rMS-RPBEl predicts that a neutral Ga vacancy defect (Vac_Ga) (5-fold site) in Ba2AuGa3Ge4 [P-4m2] (supercell size: 30 atoms) has a density of states within about 0.4 eV of the Fermi level of 0.376 states/eV per atom.

MS-PBEl predicts that a neutral C interstitial in Sc2TeSe [P-6m2] (48-atom cell) has a density of states within about 0.4 eV of the Fermi level of 0.613 states/eV per atom.

PBEsol predicts that a neutral C vacancy defect (Vac_C) (next to 4 Hf and 2 Zr) in Hf3ZrC4 [Pm-3m] (supercell size: 32 atoms) has a density of states within about 0.4 eV of the Fermi level of 0.197 states/eV per atom.

MS1 gives Sc-site W (W_Sc) (9-fold site) in Sc6Ru5Sn [C2/m] (1 out of 12) a density of states within about 0.4 eV of the Fermi level of 0.400 states/eV per atom.